DFT results

TbY2AuZn2 in #164
functional: DFT (PBEsol)
DOS within ~0.4 eV of E_F: 1.680 states/eV per atom
spin polarisation in the vicinity of the Fermi level: -51.11 %
maximum local spin moment: 5.728 μ_B

Cd5Sn3Se8 in #166
functional: r2SCAN meta-GGA
DOS within ~0.4 eV of E_F: 0.136 states/eV per atom

Au3Ag in Fmmm
functional: r²SCAN+SOC
DOS within ~0.4 eV of E_F: 0.278 states/eV per atom

gamma′-TaCo3
functional: HSE06 hybrid DFT
DOS within ~0.4 eV of E_F: 0.387 states/eV per atom

Pd2B in #140
functional: r2SCAN meta-GGA
DOS within ~0.4 eV of E_F: 0.364 states/eV per atom
maximum zone-centre vibrational frequency of the computational cell: 272.8 cm-1

RhPb2 in #225
functional: LAK
remark: doubtful
DOS within ~0.4 eV of E_F: 0.602 states/eV per atom

Cu3CdZn2O6 in #156
functional: r²SCAN+D4
DOS within ~0.4 eV of E_F: 0.452 states/eV per atom
spin polarisation in the vicinity of the Fermi level: -68.21 %
maximum local spin moment: 0.646 μ_B

Cr2PdNi3P3 in #38
functional: r2SCAN meta-GGA
DOS within ~0.4 eV of E_F: 0.471 states/eV per atom
spin polarisation in the vicinity of the Fermi level: -13.89 %
maximum zone-centre vibrational frequency of the computational cell: 375.2 cm-1
maximum local spin moment: 2.841 μ_B
E_mix (ref. PdNiP and CrNiP, both P-62m): -3.649 meV/atom